Simulation summary

Formula & Symmetry & Functional & Remark & Magnetic moment [μB per atom] \\
\hline
PbZrO4 & I41/a & r2SCANh & - & 0.00 \\
orthorhombic Al$_5$As$_3$Se$_3$ & Pmm2, #25 & r2SCAN+rVV10 & - & 0.00 \\
CeB2C & R-3m & r2SCAN & - & 0.00 \\
NaAgAs & Imm2 & r2SCAN & - & 0.00 \\
rhombohedral ZnCoF$_6$ & R$\bar{3}$, #148 & r2SCAN+U & - & 0.00 \\
monoclinic FeTi$_4$S$_8$ & C2/m, #12 & r2SCAN & - & 0.18 \\
marcasite ruthenium diphosphide & - & r2SCAN & - & 0.00 \\
tetragonal ordered Mg$_{0.8}$Zn$_{0.2}$O & I4/m, #87 & r2SCAN & - & 0.00 \\
cubic Ba$_2$AuBi & Fm$\bar{3}$m, #225 & r2SCAN & - & 0.00 \\
tetragonal LaTi$_2$Rh$_2$ & I4/mmm, #139 & r2SCAN & - & 0.00 \\
cubic Sc$_4$Pt$_7$Ge$_6$ & Im$\bar{3}$m, #229 & r2SCAN & - & 0.00 \\
monoclinic Li$_5$Ni$_2$Fe$_5$O$_{12}$ & P2/m, #10 & r2SCAN+U & - & 1.04 \\
cubic double perovskite strontium magnesium tungstate & - & r2SCAN & - & 0.00 \\
monoclinic VO(SeO$_3$) (vanadyl selenite) & P2$_1$/c, #14 & r2SCAN+U & the magnetic order is undecided & 0.17 \\
rhombohedral ThSc$_2$ & R$\bar{3}$m, #166 & r2SCAN & - & 0.00 \\
tetragonal SrLa$_2$Sc$_2$O$_7$ & I4/mmm, #139 & HSE06 & - & 0.00 \\
orthorhombic Ga$_2$Se$_2$S & Imm2, #44 & r2SCAN+rVV10 & - & 0.00 \\
monoclinic ordered V$_3$W$_{1.5}$Mo$_{0.5}$ & P2$_1$/m, #11 & PBEsol & - & 0.00 \\
trigonal ordered Ga$_{0.5}$Al$_{0.5}$N & P3m1, #156 & r2SCAN & - & 0.00 \\
cubic MnPd$_7$ & Fm$\bar{3}$m, #225 & r2SCAN & - & 0.80 \\
rhombohedral TlGe$_3$SbTe$_5$ & R3m, #160 & r2SCAN+rVV10 & - & 0.00 \\
Zn2Sn2As3P & C2 & r2SCAN & - & 0.00 \\
cubic sodium magnesium trifluoride & - & r2SCAN+rVV10 & - & 0.00 \\
monoclinic BaHf(PO$_4$)$_2$ & C2/m, #12 & r2SCAN0 & - & 0.00 \\